Simulation summary

Mg diffusion along the coincidence interface of Cu(111) with Al-terminated α-Al2O3(0001), matched at 13:4 surface cells, rotated by 13.9°, Al2O3 strained by -4.2% and -4.2% by DFT-r2SCAN (remark: this method missed its lab check; an idealized interface; metastable, as the host can rebuild around the defect; the cell's two interfaces act on each other across the thin layer) => migration barrier of the pair of substitutional Mg and a vacancy on Cu sites (along [-101]) 1.62 eV, migration barrier of the pair of substitutional Mg and a vacancy on Cu sites (along [1-21]) 1.62 eV, migration barrier of the Mg interstitial or interstitialcy (along [-101]) 1.31 eV, migration barrier of the Mg interstitial or interstitialcy (along [1-21]) 1.31 eV